{"formula": "AlI2* → AlI* + I* on Al/Cu-terminated θ-CuAl2(101)", "xc": "optB88-vdW//rev-vdW-DF2", "remark": "the same calculation in rev-vdW-DF2 missed its lab check", "forward activation barrier from the adsorbed reactant [eV]": 0.27}
{"formula": "reaction CoCp2* → Co(Cp)* + (Cp)* on Co/Si-terminated CoSi(100) precovered with 10.2 H per nm²", "case": "periodic surface cell of 1.56 square nanometres", "xc": "RPBE//rev-vdW-DF2", "remark": "includes a transfer of charge that depends on the cell, and is probably overstated; a lower path may have been missed; DFT didn't follow the whole path", "forward activation barrier from the adsorbed reactant [eV]": 1.71}
{"formula": "the reaction Al(CH3CH(CH2)CH3)3* → Al(CH3CH(CH2)CH3)2* + CH3CH(CH2)CH3* on Al/Ni-terminated NiAl(110) precovered with 6.1 Cl per nm²", "case": "1.64 nm² cell", "xc": "RPBE//rev-vdW-DF2", "remark": "the layer rearranges into a higher form than its reference, and a lower one may exist; an adsorbed state may be short-lived; it may split as it lands; the saddle has no imaginary mode on a rigid slab; the search may have missed a lower arrangement of the layer; the saddle is mainly another motion than the bond's breaking; the reactant is unbound in this method, so this means little", "forward activation barrier from the adsorbed reactant [eV]": 0.68}
{"formula": "elementary step cyclo[CH(SiI2)CHCHCHCH]* → cyclo[CH(SiI)CHCHCHCH]* + I* on the Si/Ti-terminated Ti5Si3(0001) surface", "xc": "r2SCAN+rVV10//rev-vdW-DF2", "remark": "the same calculation in rev-vdW-DF2 missed its lab check; the surface itself rearranges; run without spin, with rev-vdW-DF2's change with spin added; the program warned about an electronic state", "forward activation barrier from the adsorbed reactant [eV]": 0.74}